Computed values

DFT-r2SCAN predicts that a (130)-oriented calcium titanate-type MgAl2O4 surface (outermost layer MgO, subsurface 2 O, from the bulk band edges) has an electron affinity of -0.31 eV.
DFT-HSE06 predicts that a (100)-oriented GaMo4Te4Se4 surface (F-43m) (outermost layer Te2Se2, subsurface 2 Mo, from the bulk band edges) has an electron affinity of 4.59 eV.
r2SCAN+rVV10 gives a (1-11)-oriented C4H8Li2O8 surface (P-1) (outermost layer H (out of C2H3), subsurface HO, HO, O, C2H2 (out of C2H3) and H, from the bulk band edges) an electron affinity of 1.50 eV.
DFT-r2SCAN predicts that a (012)-oriented BaSr2TiO5 surface (Immm) (outermost layer Sr, subsurface BaTiO5, from the bulk band edges) has an electron affinity of 1.26 eV.
DFT-HSE06 gives the (100) surface of Mg2PN3 (Cmc21) (ending in Mg over N, from the bulk band edges) an electron affinity of -0.77 eV.
DFT-r2SCAN predicts that a (01-12)-oriented PdZrF6 surface (R-3) (outermost layer F, subsurface 2 F, from the bulk band edges) has an electron affinity of 5.85 eV.
DFT-HSE06 gives a (0001)-oriented Ta2Mo2O11 surface (R-3m) (outermost layer O, subsurface Mo, from the bulk band edges) an electron affinity of 5.70 eV.
DFT-r2SCAN gives a (10-10)-oriented La3AgSnS7 surface (P63) (outermost layer a half layer of Ag, subsurface 2 S, from the bulk band edges) an electron affinity of 2.81 eV.
DFT-HSE06 gives the (10-1) surface of Ca2MgMoO6 (P21/c) (ending in O over O and O, from the bulk band edges) an electron affinity of 3.83 eV.
DFT-HSE06 predicts that the (11-2) surface of Ag2CdSnSe3S (Cm) (ending in Se over Sn, Se and Ag, from the bulk band edges) has an electron affinity of 4.96 eV.
DFT-HSE06 predicts that the (100) surface of YSnF7 (P21/c) (ending in F over F, from the bulk band edges) has an electron affinity of 4.56 eV.
DFT-HSE06 gives a (010)-oriented RbHgSbSe3 surface (P21/c) (outermost layer a half layer of Sb, subsurface 2 Se, from the bulk band edges) an electron affinity of 4.07 eV.
DFT-HSE06 predicts that a (110)-oriented ordered In1.5Ga0.5O3 surface (Ia-3) (outermost layer InO2, subsurface Ga2O2, from the bulk band edges) has an electron affinity of 4.61 eV.
DFT-r2SCAN gives a (100)-oriented Ta2O5 surface (Pbam) (outermost layer O, subsurface Ta, from the bulk band edges) an electron affinity of 3.74 eV. As measured, Ta2O5 (phase not stated) has an electron affinity of 3.2 eV.
r2SCAN+rVV10 gives a (010)-oriented ordered CdTe0.25Se0.75 surface (Pmm2) (outermost layer CdSe, subsurface CdSe and CdSe, from the bulk band edges) an electron affinity of 4.85 eV.
r2SCAN+rVV10 gives a (20-1)-oriented Sb2Se3 surface (C2/m) (outermost layer SbSe, subsurface Se and Sb, from the bulk band edges) an electron affinity of 4.14 eV. In experiments on Sb2Se3 (Pnma), the electron affinity is 4.15 eV.
r2SCAN+rVV10 predicts that a (0001)-oriented HgP2 surface (R3m) (outermost layer Hg, subsurface P, from the bulk band edges) has an electron affinity of 4.57 eV.
DFT-r2SCAN gives a (010)-oriented Mg3Ta2O8 surface (C2/c) (outermost layer 2 Mg, subsurface 2 O, from the bulk band edges) an electron affinity of 2.10 eV.
r2SCAN+U gives a (11-20)-oriented LiMnFeF6 surface (P321) (outermost layer a half layer of F, subsurface Li2F2, from the bulk band edges) an electron affinity of 5.33 eV.
DFT-r2SCAN gives a (102)-oriented Cu2BeSiSe4 surface (I-42m) (outermost layer Cu2BeSiSe4, subsurface Cu2BeSiSe4, from the bulk band edges) an electron affinity of 4.12 eV.
r2SCAN+rVV10 predicts that a (20-1)-oriented ordered SnTe0.5Se1.5 surface (Pm) (outermost layer Se, subsurface Te, from the bulk band edges) has an electron affinity of 5.28 eV.
DFT-r2SCAN predicts that a (101)-oriented RhSbO4 surface (I41md) (outermost layer O, subsurface RhO2, from the bulk band edges) has an electron affinity of 6.16 eV.
DFT-r2SCAN gives a (110)-oriented AgSiF5 surface (C2/c) (outermost layer Ag, subsurface F, from the bulk band edges) an electron affinity of 3.83 eV.
DFT-r2SCAN gives the (110) surface of Sr2ZnN2 (I4/mmm) (ending in Sr2ZnN2 over Sr2ZnN2, from the bulk band edges) an electron affinity of 2.12 eV.